| Crystal | Symmetry | Functional | Result |
|---|---|---|---|
| Pt2Zn | P2/m | r²SCAN | net spin moment 0.00 μB/atom |
| Ba12H5F19 | P-42m | HSE06 | computed minimum direct band gap 4.36 eV; computed E_g^SOC 4.36 eV; calculated density 4.62 g/cm³; E_compound − E_competing phases 6 meV atom⁻¹ |